According to LAK, Pt in Fm-3m (+1.2% biaxial strain in the (111) plane) has a total DOS at the Fermi energy of 1.957 states/eV per atom, an average Fermi velocity of 3.932 10⁵ m/s, an energy relative to the unstrained structure of 1.729 meV/atom and an average of the two in-plane principal stresses (tension taken as positive) of 1.690 GPa.
At the LDA level, MgZnO2 in C2/c (remark: doubtful: it includes the strain energy of another functional's geometry) shows an energy per atom referenced to the C2/m atomic arrangement of -0.036 meV/atom.
According to PBE+U, RbGdSiS<sub>4</sub> in P2<sub>1</sub>, No. 4 has a formation energy of -1.71 eV per atom.
According to GGA-PBEsol, In<sub>3</sub>P<sub>2</sub>Sb in I-4m2, No. 119 (under an applied pressure of 1.5 GPa) has a lattice parameter a of 4.276 angstrom, a unit cell dimension c of 18.09 angstrom, a volumetric mass density of 5.304 g/cc, an average nearest-neighbor distance of 2.587 angstrom, a minimum first-shell distance around P of 2.555 angstrom and a distance from phosphorus to the furthest atom in its first coordination sphere of 2.556 angstrom.
At the GGA-PBEsol level, ScTiCu2 in P4/mmm (-3.6% biaxial strain in the (001) plane, other dimensions held) shows an average nearest-neighbor distance of 2.603 angstrom, a minimum first-shell distance around Cu of 2.558 angstrom and a distance from copper to the furthest atom in its first coordination sphere of 3.006 angstrom.
At the GGA-PBEsol level, CaCu5-type LaCo<sub>5</sub> (+1.2% biaxial strain parallel to (11-20)) shows an out-of-plane strain ε<sub>⊥</sub> for the (11-20) orientation of -1.592 %.
At the AM05 level, NbPdGe in P4/nmm, No. 129 shows a formation energy of -0.31 eV per atom.
At the PBE+D3(BJ) level, Tl<sub>2</sub>Ge<sub>2</sub>Br<sub>3</sub>I<sub>3</sub> in Cm, No. 8 (remark: doubtful: it includes the strain energy of another functional's geometry) shows a formation energy of -0.77 eV per atom.